Computed values

| crystal | symmetry | case | method | remark | result |
|---|---|---|---|---|---|
| MoSi2 | I4/mmm | free-standing 0.95 nm diameter [110] nanowire, 24 atoms per repeat, as Mo8Si16 | RPBE on rescaled r²SCAN geometries | not checked against measurements; partly reconstructed from the ideal cut | E − E_bulk per atom at 0 K 0.746 eV per atom; energy relative to bulk, normalised to the nominal surface area (T = 0 K) 2.09 J m-2 |
| Si(100)-(2×1) with one OH and one H coadsorbed on each dimer in a non-alternating arrangement along the row | - | Mg atom (bonded to 10 C, and to O of the surface) of intact adsorbed MgCp2, surface coverage 0.85 nm⁻² | HSE06 ΔSCF on r²SCAN+rVV10 geometries | its lab check passed, but had no case like this; its calibration, in a metal, may not carry over | magnesium 2p3/2 ionisation energy referred to the adsorbate-free surface's vacuum level after calibration against a single measured line 55.42 eV |
| hydroxylated wurtzite ZnO(0001), with 5.6 bridging OH per nm² | - | reaction aniline → NHPh* + H* (by N-H scission), 1.08 nm² cell | optB88-vdW//r²SCAN+rVV10 | r2SCAN+rVV10 missed its lab check on barriers; includes a rearrangement of the surface; the polar slab has an unscreened field | reaction barrier from the adsorbed state 0.39 eV |
| amorphous In-Ga oxide (In:Ga = 1:2) | - | Ga atom (bonded to 5 O and 1 H; to 6 O without the defect; 1.83 Å from the defect) at an O vacancy holding two H (charge 0; as two H on metals; the missing O was bonded to 4 Ga; nearest metals Ga at 1.6 Å, Ga at 2.1 Å, Ga at 2.3 Å, Ga at 2.3 Å and Ga at 3.2 Å) | r²SCAN | such values missed their lab check; a learned potential made the glass | nuclear quadrupole coupling constant C_Q of ⁷¹Ga -11.7 MHz; EFG asymmetry parameter η 0.84 |
| hexagonal CaGaSn | P6_3/mmc | cell and coordinates from the r²SCAN meta-GGA | r²SCAN + SOC + Boltzmann transport with a constant mean free path | the same calculation in r2SCAN missed its lab check | Hall carrier concentration nH at 295 K (from the magnitude of the mean RH) 0.191 ×10²² cm⁻³; Hall mobility per nm of mean free path at 295 K 3.28 cm²/Vs |
| the aqueous cleavage of the Si-O bond of Si(CH3)3-OSiH3 (a cluster model of a low-k organosilicate) by H3PO4 with H3O⁺ | - | 3 further explicit waters, etchant at 1 mol/L, its parts already together, direct path with no adduct | ωB97M-V/SMD//B3LYP-D4 | this method missed its lab check; the change with temperature is unreliable | Gibbs free energy barrier at 80 °C (largest rise from the reactants or any preceding minimum) 94.4 kJ/mol; log10 of the Eyring rate constant per bond (s⁻¹) at 80 °C and 1 M preassociated etchant -1.1; Gibbs free energy barrier at 160 °C (largest rise from the reactants or any preceding minimum) 108.9 kJ/mol; log10 of the Eyring rate constant per bond (s⁻¹) at 160 °C and 1 M preassociated etchant -0.2 |
| amorphous mixed oxide of indium, gallium and zinc in the atomic proportions 5:1:3 | - | O atom (bonded to 3 In and 1 Zn; 3.13 Å from the defect) at an O vacancy holding one H (charge -1; as H on metal; the missing O was bonded to 2 In, 1 Ga and 1 Zn; nearest metals In at 1.8 Å, In at 1.9 Å, In at 2.7 Å, In at 3.3 Å and Ga at 3.6 Å) | HSE06 on r²SCAN geometries | such values missed their lab check; a learned potential made the glass; it may ionize in a larger cell; metals trap two of the electrons, and in HSE06 such forms are almost never as stable as charge +1 | ¹⁷O quadrupolar coupling constant C_Q 2.29 MHz |
| surface reaction MoCl_ad → Mo_ad + Cl_ad on Si/Mo(321) (Si precoverage 16.2 atoms nm⁻²) | - | surface cell area 1.11 nm² | optB88-vdW//rev-vdW-DF2 | the same calculation in rev-vdW-DF2 missed its lab check on clean surfaces' barriers; the surface itself rearranges; the layer rearranges into a higher form than its reference, and a lower one may exist | reverse Ea relative to isolated adsorbed products 0.38 eV |
| gas-phase reaction HfCl4 + cyclo[NHSiH2NHSiH2] → Hf(NHSiH2NHSiH2Cl)Cl3 | - | second reactant: a molecular model of a silazane ring of two Si; surface modeled: silicon nitride | ωB97X-D3(BJ) | the new group bends back onto the metal, which a surface may not allow; a structure keeps a stray imaginary mode | molar reaction entropy ΔrS at T = 298 K and p = 1 bar -157.4 J/(mol K); zero-point vibrational energy contribution to the heat of reaction 8.3 kJ/mol |
| Ga,Ta-codoped polar orthorhombic Hf0.5Zr0.5O2 (Pca2₁) with 6.25% Ga and 6.25% Ta on the cation sites | - | all stresses relaxed to zero, one SQS model Hf14Zr14Ga2Ta2O64, homogeneous (not domain-wall) switching with polar and spacer layers swapped | HSE06 on r²SCAN+rVV10 geometries | not checked against measurements; may be too low, as this method's own top may lie elsewhere; another path to the same state is lower | energy barrier for polarization reversal 24.0 meV per formula unit |
| BH2OC(CH3)(CHC(CH3)(O)) on Rh(111) | - | - | detailed balance with unit sticking on r²SCAN+rVV10//rev-vdW-DF2 | the same calculation in rev-vdW-DF2 missed its lab check on binding energies; some starts fell apart, so it may be short-lived; the slab's lower magnetic state isn't used | log10 of the rate constant for desorption in s⁻¹ at 200 °C -8.2; log10 of the rate constant for desorption in s⁻¹ at 300 °C -3.4; log10 of the rate constant for desorption in s⁻¹ at 400 °C -0.1 |
| an N vacancy near the interface of Si2N2O on Si(001) | - | 0.7 Å into the amorphous Si2N2O from interface 2, at a site bonded to 3 Si, Fermi level at the VBM of Si, against N2 molecules | r²SCAN | one site in one model; the defect moves or rebonds away from this site; not checked against measurements | E_form(q = +1) 1.12 eV; E_form(q = 0) 2.04 eV; E_form(q = -1) 2.82 eV |
| reaction 1/2 [NiCl2]2(g) + H2(g) → Ni(s) + 2 HCl(g) | - | - | r²SCAN+rVV10//rev-vdW-DF2 | this method missed its lab check, putting depositions too far uphill | ΔE_rxn (electronic) -0.52 eV; ΔG_rxn (200 °C, each gas at 1 bar) -0.69 eV; ΔG_rxn (300 °C, each gas at 1 bar) -0.73 eV; ΔG_rxn (400 °C, each gas at 1 bar) -0.77 eV |
| wurtzite-structure AlN containing 8.33 at.% calcium and 8.33 at.% silicon relative to total cations | - | (0001) thin film, in-plane biaxial strain -2%, one Al40Ca4Si4N48 quasirandom supercell, homogeneous ferroelectric switching along the path through the planar h-BN-like configuration | r²SCAN | the same calculation in r2SCAN+rVV10 missed its lab check; real films switch at far lower fields | intrinsic coercive field for forward switching, from the steepest slope of the energy path 50.5 MV/cm; backward intrinsic coercive field (maximum-slope estimate from the switching path) 49.7 MV/cm |
| amorphous In-Ga oxide (In:Ga = 1:5) | - | In atom (bonded to 5 O and 1 H; to 6 O without the defect; 1.95 Å from the defect) at interstitial H (charge -1; as H on metal; nearest metals Ga at 1.7 Å, In at 2.0 Å, Ga at 3.1 Å, Ga at 3.2 Å and Ga at 3.2 Å) | LAK on r²SCAN geometries | such values missed their lab check, which had only other elements; a learned potential made the glass; usually not the lowest form at this charge; includes a lasting rearrangement of the glass | C_Q (e²qQ/h) of ¹¹⁵In -269 MHz |
| InGaZnO4 (amorphous, low density, 5.53 g/cm³) | - | O atom (bonded to 1 In and 2 Ga; 2.74 Å from the defect) at an O vacancy (charge 0; the missing O was bonded to 2 In and 1 Ga; nearest metals Ga at 1.2 Å, In at 1.8 Å, In at 2.6 Å, Ga at 3.3 Å and Zn at 3.6 Å) | LAK on r²SCAN geometries | such values missed their lab check; a learned potential made the glass | ¹⁷O quadrupolar coupling constant C_Q 4.62 MHz |
| disordered RuO2 layer on Ru(0001), with 3.8 OH per nm² (a model of ruthenium's native oxide) | - | reaction HfCl4 → HfCl3* + Cl* at a full inhibitor layer of acetic acid (bound by AcOH + OH* → C2H3O2* + H2O; 3.8 per nm²), less one molecule per cell,, 1.57 nm² cell | rev-vdW-DF2//r²SCAN+rVV10 | not checked against measurements; its electronic state is in doubt; one patch of a glass that a learned potential made; the reference layer relaxed to a lower form | transition-state energy relative to the separated reactants -1.04 eV; reaction barrier from the adsorbed state 0.40 eV; inhibitor-induced shift in transition-state energy (inhibited minus uninhibited surface, each at its best site) 0.60 eV; reaction energy from the separated reactants to the adsorbed products -1.03 eV |
| polar Pca2₁ phase of ZrO2 with 6.25 cat.% Ge | - | in-plane lattice fixed to the polar phase's (111) plane at +1% biaxial strain, most stable orientation of this phase, one Zr30Ge2O64 special quasirandom structure | r²SCAN | not checked against measurements | calculated band-gap energy (counting any defect levels) 4.4 eV |
| a free-standing (011) film of 3 cation layers cut from antipolar orthorhombic (Pbca) ZrO2 | - | indexed on a 10.1 × 5.3 × 5.1 Å cell, bare | HSE06 on r²SCAN+rVV10 geometries | not checked against measurements; the film left that phase as it relaxed, and what it became depends on the search | surface excess energy per unit area relative to the parent crystal, averaged over both sides 1.300 J m-2; relative energy ΔE referenced to monoclinic P21/c bulk 1051.3 meV per cation; absolute electrostatic potential energy difference between the vacuum regions on either side of the slab 0.01 eV |
| interstitial carbon close to the interface of SiO2 with the (11-20) face of 4H-SiC | - | 0.9 Å into the 4H-SiC from interface 1, bonded to 1 C + 2 Si at charge +2, bonded to 1 C + 3 Si at charge -2 | HISS | one site in one model; one charge is only metastable; a lower state of another sort isn't counted; not converged with the cell's size; the same calculation in HSE06 missed its lab check | defect level (-1/-2) above EV of 4H-SiC 3.94 eV |
| H–Cr pair (neutral atoms, isolated) | - | lowest-lying state found, central collision (b = 0), energy in the centre-of-mass frame | scalar-relativistic MP2 | not checked against measurements; less sure, as one determinant describes the pair poorly | internuclear separation at closest approach for E = 1000 eV 0.1474 angstrom; internuclear separation at closest approach for E = 3000 eV 0.0715 angstrom |
| β-Si3N4 (0001) facet capped with 6.0 F and 6.0 NH per nm² and further modified by swapping out single N atoms for 3 F each at a density of 1.3 swaps per nm² | - | 1.50 nm² surface cell | r²SCAN+rVV10 | a rebuilt layer, which a real surface needn't reach; from a provisional projection | mean F-Si ICOHP for added F bonded to 1 Si -8.89 eV; average F–Si ICOBI of added F atoms coordinated to 1 Si 0.66 |
| 4H-silicon carbide | P6_3mc | substitutional Be on the C site (Be_C), lattice site of multiplicity 2 and Wyckoff letter a, bonded to 4 Si, bond lengths averaging 1.89 Å | HSE06 | - | nearest-neighbour Be–Si distance, charge state 0 1.98 angstrom; Δr(Be) from the lattice site, q = 0 0.08 angstrom; nearest-neighbour Be–Si distance, charge state -1 1.97 angstrom; Δr(Be) from the lattice site, q = -1 0.07 angstrom |
| bare (0001) surface of α-Al2O3 | - | ordered monolayer of the carboxylic acid C12H24O3 (R-COOH → RCOO* + H*, R = 11-hydroxyundecyl, H* on a surface anion), molecules packed at 5.11 per nm², 1 to a cell | rev-vdW-DF2 | - | number of gauche defects in the chains 0 per cell; average number of bonds to the surface 1 per molecule; adsorbate–surface O–Al bond length 1.79 angstrom |
| first activated complex formed as HF splits the silicon–oxygen bond of Si(OSiH3)F2-OSiH3 (a cluster mimicking SiO2) in aqueous solution | - | 1 further explicit water, etchant at 1 mol/L, associative path; at this point: Si-F forms and H transfer | B3LYP-D4/C-PCM | - | r(Si–O_leaving) 1.624 angstrom; imaginary frequency magnitude 188 cm^-1; incipient Si–F bond length 2.049 angstrom; angle θ between the incipient bond and the bond to the leaving group (LG) 85 deg |
| He–Br pair (neutral atoms, isolated) | - | unrestricted formalism, lowest electronic state obtained | scalar-relativistic r²SCAN | - | expectation value of the S² operator with the atoms 0.07 Å apart 0.75; expectation value of the S² operator with the atoms 0.1 Å apart 0.75; expectation value of the S² operator with the atoms 0.125 Å apart 0.75; expectation value of the S² operator with the atoms 0.15 Å apart 0.75; expectation value of the S² operator with the atoms 0.2 Å apart 0.75; expectation value of the S² operator with the atoms 0.25 Å apart 0.75 |
| V_O near the a-Al2O3/a-InGaZnO4 interface | - | mixed Ga/In coordination (1 Ga, 2 In), 1.5 Å inside a-InGaZnO4 from interface 1 | r²SCAN | one site in one model; one charge is only metastable; the glass itself may hold the carrier; the carrier is trapped on other atoms nearby; the same calculation in HSE06 missed its lab check | (+1/0) charge transition level above the a-InGaZnO4 VBM 1.66 eV |
| an adlayer of CHC on Ni/Si-terminated NiSi(111) | - | 1.16 nm² cell | r²SCAN+rVV10//rev-vdW-DF2 | not checked against measurements; the surface itself rearranges | average formation energy per adsorbed species at 10.4 per square nanometre, relative to CH4 and H2 in the gas phase 4.06 eV |
| cyclo[CH(SiH)CHCHCHCH](a) → Cp(a) + SiH(a) step on a NiSi2(111) slab with Si termination | - | - | harmonic transition-state theory on optB88-vdW//rev-vdW-DF2 | the same calculation in rev-vdW-DF2 missed its lab check on barriers | base-10 logarithm of the forward reaction rate constant in s⁻¹ at 200 °C 9.3; base-10 logarithm of the forward reaction rate constant in s⁻¹ at 300 °C 10.1; base-10 logarithm of the forward reaction rate constant in s⁻¹ at 400 °C 10.7; 300 °C reverse rate constant per site at unit coverages, log10(k/s⁻¹) 9.8 |
| amorphous HfO2 with 6.7 OH per nm² | - | reaction PH3 → PH2* + H*, 1.19 nm² cell | r²SCAN+rVV10 | this method missed its lab check on barriers; a lower path may exist; one patch of a glass that a learned potential made; other bonds change too | reaction barrier from the adsorbed state 1.98 eV; transition-state energy relative to the separated reactants 1.39 eV |
| 3R-molybdenum(IV) sulfide | R3m | substitutional P on the Mo site (P_Mo) | HSE06 | this method missed its lab check on levels | no-phonon line energy for electron trapping by the defect in charge state 0 1.13 eV; Franck–Condon relaxation energy on electron trapping by the 0 charge state 0.09 eV; average phonon energy for electron capture in charge state 0 33 meV; S (Huang–Rhys, lower bound) for e⁻ capture at q = 0 2.6; classical electron capture barrier for charge state 0 3.10 eV; luminescence band maximum for radiative capture of an electron by the defect with charge 0 1.04 eV |
| Ni–Hf pair (neutral atoms, isolated) | - | lowest-lying state found, central collision (b = 0), energy in the centre-of-mass frame | scalar-relativistic r²SCAN | not checked against measurements; lacks spin-orbit coupling, which matters here | internuclear separation at closest approach for E = 1 eV 1.650 angstrom; internuclear separation at closest approach for E = 3 eV 1.581 angstrom; internuclear separation at closest approach for E = 10 eV 1.445 angstrom; internuclear separation at closest approach for E = 30 eV 1.268 angstrom; internuclear separation at closest approach for E = 100 eV 1.048 angstrom |